formula, space group, case, method, result
Ni3Si4, P-1, "neutral Ni vacancy (10-fold site), 35-atom cell", DFT (r2SCAN), density of states within about 0.4 eV of the Fermi level 0.318 states/eV per atom
TiCr2NiO6, "R3, No. 146", "Zr(Ti) center, 1-in-4 replacement", DFT (r2SCAN), net spin moment of the cell 16 μB; largest spin moment on one atom 2.585 μB